compound  space group  system  lab value  theory  remark  theoretical Eg [eV]
CaO6Sn2Sr  P4/mmm  P = 12 GPa  -  WC  -  2.72
2H-WSe2  P63/mmc  -0.5% biaxial strain in the (0001) plane  unstrained WSe2 (2H, P63/mmc): band gap = 1.2 eV (bulk, indirect)  HSE06@PBE  -  1.27
N2Ti2Zn  P4mm  -  -  PBE  -  0.00
hexagonal GeSb4Te7  P-3m1  +0.5% uniaxial strain along [0001]  GeSb4Te7 (amorphous): optical gap = 0.5 eV (film, optical transmission)  HSE06@PBE  doubtful: the step to a band edge, which was taken from another method's bands, may not hold here  0.30
KI  Pm-3m  -  KI (Fm-3m): band gap = 6.3 eV (direct)  PBE  -  3.24
Br4CsFe  P4/mmm  -  -  r2SCAN  -  0.89
cubic Laves phase lanthanum dialuminide  -  P = 4.5 GPa  LaAl2 (Fd-3m) at ambient pressure: band gap = 0 eV (a metal, no gap)  revPBE  -  0.00
cobalt monoaluminide  R-3m  ferromagnetic configuration  CoAl (Pm-3m): band gap = 0 eV (metallic, no gap)  r2SCAN  -  0.00
CdCo3O4  Pm  -  -  PBE  not the ground state  0.00
Ge4NiPd2Pt  Pm  -3% equibiaxial strain in (100)  -  PBEsol  -  0.00
AlB2P3  Cmcm  P = 2 GPa  -  rev-vdW-DF2  doubtful: the gap is so narrow that the bands may be crossed or inverted  0.05
Zr2SiGe  Pmmm  -  -  WC  -  0.00
Na2NbO6Ta  Pmm2  -  -  HSE06@PBE  -  4.03
Cu2ClBr  P3m1  -  -  HSE06  -  2.30
Mg2SSe  P3m1  -  -  PBEsol  -  2.75
diarsenic triselenide  C2/m  +3% equibiaxial strain in (100)  unstrained As2Se3 (amorphous): optical gap = 1.75 eV (approximate)  LDA  -  0.15